Computed values

Calculations on LaYTa$_{2}$O$_{8}$ in C2 with DFT-PBE yield an orientationally averaged effective hole mass (harmonic average) of 2.115 m₀. Calculations on GaAl$_{2}$AsSb$_{2}$ in P3m1 with DFT-PBEsol (remark: doubtful: the gap is so narrow that the bands may be crossed or inverted) yield a calculated E$_{g}$ (direct) of 0.049 eV. Calculations on a two-dimensional (2D) nanosheet of bismuth telluroiodide in P3m1 (2-layer-thick film) with r2SCAN+D3(BJ) yield a calculated energy band gap of 1.44 eV. In the lab, bulk BiTeI (P3m1) shows an optical gap of 0.45 eV (295 K, indirect edge, includes participating phonon energy, absorption edge). With DFT-r2SCAN, we obtain for the (110) surface of ScInN2 in P4/mmm (4.5 Å film) an electron affinity of 3.58 eV. Calculations on a neutral S interstitial (S$_{i}$) in Janus PtSSe (calculated in a cell of 27 atoms) with PBE+D3(BJ) yield an electronic density of states near the Fermi level (within about 0.4 eV) of 0.282 states/eV per atom. Calculations on the (110) facet of aluminum antimonide in F$\bar{4}$3m (8.7 Å thick film) with vdW-DF-C09 yield an ionisation energy of 4.81 eV. Measurements on it find an ionisation energy of 5.15 eV (single crystal, (110) face, photoelectric threshold). With DFT-PBE, we obtain for the (11-20) surface of NiAs-type CrTe in P63/mmc (4.0 Å film) a workfunction of 4.23 eV. With DFT-PBE, we obtain for a two-dimensional (2D) nanosheet of NbOSe in P6$_{3}$mc (2-layer-thick film) (remark: doubtful) a workfunction of 5.33 eV.